Calculated properties

Fe₂GeO₅ (P1̄) by HSE → calculated energy band gap 2.96 eV
Pb₃Ti₂O₇ (I4/mmm) by r²SCAN (remark: or more) → largest principal value of the conduction-band effective mass tensor 50 mₑ